## CMn₂Zn [#166]
optB86b-vdW results
net magnetic moment: 1.04 μB per atom

## CoNiSi₂ [#11]
LDA results
net magnetic moment: 0.08 μB per atom

## CrP₂Se₆ [#146]
LDA results
net magnetic moment: 0.22 μB per atom

## MnCoIn [I4mm]
PBEsol+SOC results
net magnetic moment: 1.62 μB per atom